Formula & Symmetry & Case & Functional & Remark & Result \\
\hline
(010) SnCu2Ag surface & P2_1/m, No. 11 & 8.9-Å-thick slab & DFT (PBE) & - & workfunction 4.47 eV \\
Sn4Pb & I-4m2, No. 119 & - & DFT (PBE) & doubtful & N(E) within ~0.2 eV of E_F 0.127 states/eV per atom \\
GeBiSbTeSe3 & - & 2D sheet & DFT (PBEsol) & doubtful & conduction band minimum below the vacuum level 4.81 eV \\
Se & P3_121, No. 152 & neutral Cu interstitial defect (Cu_i), supercell of 27 atoms & DFT (PBEsol) & - & maximum displacement of a host atom from its unrelaxed position 0.447 Å \\
Al4P2AsSb & Pmm2, No. 25 & - & DFT (PBE) & - & bulk modulus B_0 68 GPa \\
NbTiSr2O6 & P4/mmm, No. 123 & - & DFT (PBEsol) & - & E_form -3.34 eV/atom \\
SnPb2SiCl12 & C2, No. 5 & - & r2SCAN+D3(BJ) & doubtful: it includes the strain energy of another functional's geometry & E_form -1.26 eV/atom \\
(11-20) AlGa3As4 surface & R3m, No. 160 & 6.0-Å-thick slab & DFT-LDA & - & conduction band minimum below the vacuum level 4.97 eV \\
ScLiTe2 & R3m, No. 160 & - & revPBE & - & theoretical VBM–CBM gap 1.25 eV \\
Hf4CN3 & Cmmm, No. 65 & Ti incorporated on the Hf sublattice (TiHf) (next to 2 C and 4 N), 1 of 16 replaced & r2SCAN meta-GGA & - & a-axis lattice constant 6.407 Å; b-axis lattice constant 9.070 Å; unit cell dimension c 3.200 Å; doped-site bond distance d_avg, averaged over the 6 nearest neighbours 2.251 Å; lattice volume change on a per-atom basis -0.893 % \\
MoW2TaSe8 & Pmm2, No. 25 & neutral W-site vacancy (VW) (site 2 of 2), supercell of 24 atoms & PBE+D3(BJ) & - & average outward movement of the atoms coordinating the defect site -0.039 Å; maximum displacement of a host atom from its unrelaxed position 0.071 Å \\
Cd4Ca3SrBr16 & - & 2D sheet & DFT (PBE) & - & conduction band minimum below the vacuum level 4.13 eV \\